DFT results

| compound | space group | system | functional | remark | net magnetic moment [μB per atom] | measured |
|---|---|---|---|---|---|---|
| tetragonal intermetallic MnCu | P4/mmm, tetragonal | at the lattice parameters of MnPd | HSE06 | - | 0.00 | - |
| hexagonal titanium germanide (TiGe) | P-6m2, hexagonal | at the lattice parameters of SnGe | r2SCAN+rVV10 | - | 0.25 | - |
| monoclinic vanadium tin iodide (VSn2I6) | C2/m, monoclinic | - | rVV10 | - | 0.33 | - |
| GdSc4 | I4/mmm | - | MVS | not the ground state | 1.54 | - |
| tetragonal SmBi2O4Br | P4/mmm, tetragonal | - | PBEsol+SOC | - | 0.62 | - |
| tetragonal intermetallic Co8RhPt | P4/m, tetragonal | - | PBEsol+SOC | - | 1.46 | - |
| rutile VO2 | P42/mnm, tetragonal | (110)-plane biaxial strain: +0.75% | v2-sregTM | - | 0.33 | - |
| triclinic manganese mercury telluride (Mn3HgTe4) | P1, triclinic | +1.5% strain applied along the [010] axis | r²SCAN | - | 0.00 | - |
| rhombohedral intermetallic NbAgCo3Ni | R3m, rhombohedral | +1.5% (0001) biaxial strain, out-of-plane dimension fixed | r²SCAN | - | 0.72 | - |
| tetragonal intermetallic PtRuCuAl | P42/mmc, tetragonal | - | HSE06 | - | 0.33 | - |
| Pd4Ni | I4/mmm | +2% uniaxial strain along [110] | PBEsol+SOC | - | 0.39 | - |
| tetragonal intermetallic PdCo8 | I4/mmm, tetragonal | (001)-plane biaxial strain: +1% | r2SCAN+rVV10 | - | 1.69 | - |
| hexagonal intermetallic TiAg3 | P63/mmc, hexagonal | (0001)-plane biaxial strain: -2% | PBEsol | - | 0.21 | - |
| orthorhombic intermetallic Co4CuAgAl2 | Cmmm, orthorhombic | - | r²SCAN | - | 0.77 | - |
| monoclinic gold manganese oxide (AuMnO2) | C2/m, monoclinic | - | HSE06 | not the ground state | 1.00 | - |
| Ca2ZrMnO6 | Fm-3m | - | MS-B86bl | not the ground state | 0.30 | - |
| tetragonal intermetallic ReAg8 | I4/mmm, tetragonal | at the lattice parameters of RePt8 | LDA | - | 0.01 | - |
| trigonal intermetallic Fe2Co | P-3m1, trigonal | - | PBEsol+SOC | - | 2.27 | - |
| orthorhombic intermetallic Sc2Mn2NiRh3 | Fmmm, orthorhombic | - | PBEsol | - | 1.11 | - |
| orthorhombic manganese iridium boride (Mn2IrB2) | Cmmm, orthorhombic | - | r²SCAN | - | 1.31 | - |
| tetragonal intermetallic Mn2CoZn | P4mm, tetragonal | (100)-plane biaxial strain: -0.75% | rev-vdW-DF2 | - | 1.61 | - |
| GdAgGa2Al | I-4m2 | - | PBEsol+U | - | 1.42 | - |
| RhNi2Ag3 | P4/mmm | on the lattice of RhNi2Zn3 | r²SCAN | - | 0.26 | - |
| rhombohedral Cd5Mn3Se4Te4 | R3m, rhombohedral | at the lattice parameters of Cd5Zn3Se4Te4 | PBEsol | - | 0.93 | - |
| Cu2Sb-type MnAlGe | P4/nmm | +2% biaxial strain in the (110) plane | rev-vdW-DF2 | - | 0.65 | unstrained MnAlGe (Cu2Sb type, P4/nmm): saturation moment per atom = 0.567 μB (spontaneous moment) |
| CeHg | Pm-3m | - | PBEsol | - | 0.66 | - |
| tetragonal intermetallic FeIr2Rh | I-4m2, tetragonal | external pressure of 4 GPa | HISS | - | 1.00 | - |
| tetragonal intermetallic CdFeSn | P4/nmm, tetragonal | - | TASK | - | 0.00 | - |
| tetragonal yttrium nickel gold carbide (Y2NiAuC) | P4/mmm, tetragonal | at the lattice parameters of Y2NiCuC | PBEsol | - | 0.00 | - |
| tetragonal cobalt gallium selenide (CoGa2Se4) | I-42m, tetragonal | (001)-plane biaxial strain: -1.5% | HSE06 | - | 0.00 | - |
| orthorhombic calcium vanadium oxide (Ca3VO4) | Cmmm, orthorhombic | - | PBEsol | not the ground state | 0.37 | - |
| MnNi7 | Fm-3m | - | PBEsol+SOC | - | 0.96 | - |